When CoSb2O3I2 [P-1, triclinic] is calculated with r2SCAN+U+rVV10, the effective hole mass for density of states calculations is 2.1 m₀, the Nv at 300 K is 7.4e+19 per cm³ and the splitting between the top valence band and the next same-spin band is 0.04 eV.